Simulation summary

| compound | symmetry | case | functional | (0/+) level relative to the valence band maximum [eV] | (0/+) level's depth below the conduction band minimum [eV] |
|---|---|---|---|---|---|
| RhSb2 | P21/c | interstitial H | DFT-HSE06 | 0.12 | 0.00 |